Calculated properties

Within HSE, antiperovskite Er3InC [Pm-3m] (remark: not the ground state) is found to have an electronic density of states near the Fermi level (within about 0.2 eV) of 0.075 states/eV per atom, a spin polarization around the Fermi energy of 6.16 % and a maximum spin magnetic moment on a single atom of 2.981 Bohr magnetons.
Within GGA-PBEsol, tetragonal Ti3CuAl2 [P4/mmm] is found to have a unit cell dimension a of 2.788 angstrom, a lattice parameter c of 11.62 angstrom, a calculated density of 4.800 g/cm³ and a mean nearest-neighbour distance of 2.728 angstrom.